With r²SCAN+rVV10, we obtain for monoclinic Th4AsSe2S (space group No. 10) an energy of formation of -1.80 eV/atom.